Simulation summary

[DFT (r2SCAN)] monoclinic Ni5Cu2 (C2/m): average volume per atom = 11 Å³/atom
[hybrid DFT (HSE06)] hexagonal InPdTi(10-10) surface (P63/mmc), 8.0 Å thick: calculated bandgap = 0.0 eV
[hybrid DFT (HSE06)] Y5CuGa4 (P4/mmm), (101) surface, 10.2 Å film (remark: doubtful: it includes the strain energy of another functional's geometry): surface energy = 1.4 J/m^2
[DFT-PBEsol] tetragonal NbZr2HfN4(110) surface (P4/mmm), 4.5 Å thick: N(E) within ~0.2 eV of EF = 0.542 states/eV per atom
[DFT (r2SCAN)] monoclinic Pb4AsI5(100) surface (C2/m), 9.6 Å thick: ionization potential = 5.1 eV
[DFT (r2SCAN)] tetragonal Ag3Au2 (I4/mmm): lattice constant a = 2.888 angstrom, cell length c = 20.77 angstrom
[SevenNet-0+D3(BJ) (machine-learned potential)] monoclinic Sb2STe2 (Cm), S-site Se (3-fold site), 1/6 substitution: substitutional energy = 0.0 eV
[HSE06+D3] Zr4S7Se (Cm), sheet, 1 layer: calculated min. direct gap = 1.816 eV
[DFT-PBEsol] half-Heusler CuMgSb(110) surface (F-43m), 6.5 Å thick: workfunction = 4.3 eV
[GAM] In8Sn3 (C2/m), (100) surface, 10.2 Å film: N(E) within ~0.2 eV of EF = 0.455 states/eV per atom
[r²SCAN+SOC] tetragonal Zn4Pt2Rh (I4/mmm), Zn-site Al, Al doping level: 6.25%: N(E) within ~0.4 eV of EF = 0.287 states/eV per atom
[rev-vdW-DF2] hexagonal Rh2La(10-10) surface (P63/mmc), 9.3 Å thick (remark: doubtful: it includes the strain energy of another functional's geometry): surface energy = 1.6 J/m^2
[DFT (LDA)] rhombohedral MoTa3S7Se (R3m), neutral antisite Mo on the Ta sublattice (site 2 of 3), 36-site supercell, all Δμ = 0 relative to the elemental phases (remark: doubtful: it includes the strain energy of another functional's geometry): energy of formation = 0.6 eV
[DFT-PBEsol] tetragonal InMgBa4(110) surface (P4/mmm), 6.0 Å thick: surface energy = 0.4 J/m^2
[DFT-PBEsol] triclinic Ba2N2At (P-1), Ba-site La, 1/12 substitution: lattice constant a = 4.379 angstrom, cell length b = 7.241 angstrom, cell length c = 8.707 angstrom, average bond length at the dopant site (5 nearest neighbors) = 2.562 angstrom, relative variation of the volume per atom = -1.871 %
[DFT (r2SCAN)] tetragonal CrY2MgB (P4/mmm): net magnetic moment μ = 0.6 Bohr magnetons per atom